Simulation summary

formula	space group	system	theory	average DOS within approximately ±0.4 eV of the Fermi level [states/eV per atom]	G_VRH [GPa]	E_VRH [GPa]	elastic stiffness coefficient c11 [GPa]	elastic stiffness coefficient c12 [GPa]	elastic stiffness coefficient c13 [GPa]
Pd6HfGe4	P-6m2	on the lattice of Ni6HfGe4	DFT (r2SCAN)	0.322	89.32	250.0	522.4	385.5	358.3